First-principles data

the reaction Ru(cymene)(tmm)* → Ru(CH2C(CH)CH2)(cymene)* + H* on Ru(0001) precovered with 3.8 NH per nm² (1.59 nm² cell, cymene: p-cymene, tmm: trimethylenemethane) was studied in harmonic transition-state theory on RPBE//rev-vdW-DF2 (remark: may be too fast, as any rise to the separated fragments isn't counted; the reactant is unbound in this method, so this means little), where its 200 °C forward rate constant, log10(k/s⁻¹) equals 13.0, its 300 °C forward rate constant, log10(k/s⁻¹) equals 13.1 and its 400 °C forward rate constant, log10(k/s⁻¹) equals 13.1.

Within harmonic transition-state theory on rev-vdW-DF2, the surface reaction PF₂O_ads → PFO_ads + F_ads on single-crystal Rh(100) (remark: this method missed its lab check on barriers) is found to have a 200 °C forward rate constant, log10(k/s⁻¹) of 3.0, a 300 °C forward rate constant, log10(k/s⁻¹) of 4.7, a 400 °C forward rate constant, log10(k/s⁻¹) of 5.9 and a log10 kb (s⁻¹ per site, unit coverages) at 300 °C of 5.1.

O₂(a) → 2 O(a) over Ir(111) predosed with Cl to 7.8 atoms/nm² (supercell area of 1.03 nm²) was studied in harmonic transition-state theory on RPBE//rev-vdW-DF2 (remark: the layer rearranges into a higher form than its reference, and a lower one may exist; the search may have missed a lower arrangement of the layer), where its 200 °C forward rate constant, log10(k/s⁻¹) equals 11.2, its 300 °C forward rate constant, log10(k/s⁻¹) equals 11.5, its 400 °C forward rate constant, log10(k/s⁻¹) equals 11.8 and its log10 kb (s⁻¹ per site, unit coverages) at 300 °C equals 4.1.

the reaction Al(hfac)I* → AlI* + hfac* on Al/Cu-terminated θ-CuAl2(101) (hfac: hexafluoroacetylacetonate) was studied in harmonic transition-state theory on optB88-vdW//rev-vdW-DF2 (remark: the same calculation in rev-vdW-DF2 missed its lab check on barriers; the surface itself rearranges), where its 200 °C forward rate constant, log10(k/s⁻¹) equals -1.8, its 300 °C forward rate constant, log10(k/s⁻¹) equals 0.9, its 400 °C forward rate constant, log10(k/s⁻¹) equals 2.8 and its log10 kb (s⁻¹ per site, unit coverages) at 300 °C equals 8.3.

the reaction MoO2(acac)2* → MoO2(acac)* + acac* on Mo(321) precovered with 5.4 CO per nm² (1.67 nm² cell, acac: acetylacetonate) was studied in harmonic transition-state theory on RPBE//rev-vdW-DF2 (remark: the surface itself rearranges; the layer rearranges into a higher form than its reference, and a lower one may exist; DFT didn't follow the whole path; may be too fast, as any rise to the separated fragments isn't counted), where its 200 °C forward rate constant, log10(k/s⁻¹) equals 3.5, its 300 °C forward rate constant, log10(k/s⁻¹) equals 5.2, its 400 °C forward rate constant, log10(k/s⁻¹) equals 6.4 and its log10 of the reactive uptake coefficient at 300 °C, excluding site blocking by the layer equals -6.7.

the reaction Hf(HN(CH3)2)(NH2)(Cp)* → Hf(NH2)(Cp)* + HN(CH3)2* on Hf/N-terminated HfN(100) was studied in harmonic transition-state theory on optB88-vdW//rev-vdW-DF2 (remark: the same calculation in rev-vdW-DF2 missed its lab check on barriers), where its 200 °C forward rate constant, log10(k/s⁻¹) equals 12.6, its 300 °C forward rate constant, log10(k/s⁻¹) equals 12.8, its 400 °C forward rate constant, log10(k/s⁻¹) equals 12.9 and its log10 kb (s⁻¹ per site, unit coverages) at 300 °C equals 5.2.